First-principles data

At the r2SCAN meta-GGA level, the recoil ejection of Ge from the surface of p(2×2)-reconstructed clean Ge(100) with buckled dimers (kick 25° from the outward normal at a random open azimuth to the Ge atom, which has 3 Ge-Ge bonds to the surface and is outermost, 1.28 nm² cell at 0 K) shows a mean length of its Ge-Ge bonds to the surface (before the kick) of 2.53 Å.